DFT results

Formula  Case  Functional  Remark  Segregation energy relative to the same defect in bulk Al2O3 (negative = favourable) [eV]
diffusion of the O self-interstitial along the (10-14) twin boundary in corundum Al2O3  charge 0  DFT (PBEsol)  the same calculation in r2SCAN missed its lab check  -1.84